First-principles data

rev-vdW-DF2 with HSE06 band edges run on orthorhombic Mg1 O2 Zn1 (Pmc21, No. 26), Pd replacing Mg (Pd(Mg)), chemically ordered alloy, elemental reservoirs (Δμi = 0 for all species) (remark: not checked against measurements) finished: E_form (EF at midgap) = 6.93 eV, favored charge state for the Fermi level at the gap center = 1 e
r²SCAN+rVV10 with HSE06 band edges run on cubic Al1 As4 In3 (P-43m, No. 215), Rh replacing Al (Rh(Al)), chemically ordered alloy, elemental reservoirs (Δμi = 0 for all species) (remark: not checked against measurements) finished: E_form (EF at midgap) = 2.40 eV, favored charge state for the Fermi level at the gap center = 1 e
r²SCAN with HSE06 band edges run on GaAl3P4 (P-43m), Sn on Al's site, an ordered alloy, with the pure elements as reservoirs (remark: not checked against measurements) finished: E_form (EF at midgap) = 1.45 eV, favored charge state for the Fermi level at the gap center = 1 e
HSE06 hybrid DFT run on cubic Cd1 Mg3 Te4 (P-43m, No. 215), Mo replacing Mg (Mo(Mg)), chemically ordered alloy, elemental reservoirs (Δμi = 0 for all species) (remark: a hybrid suits this metal reservoir poorly; not checked against measurements) finished: E_form (EF at midgap) = 3.89 eV, favored charge state for the Fermi level at the gap center = 0.00 e, formation energy at the VBM for charge state +2 = 2.14 eV, formation energy at the VBM for charge state +1 = 2.67 eV, formation energy at the VBM for charge state 0 = 3.89 eV, formation energy at the VBM for charge state -1 = 6.03 eV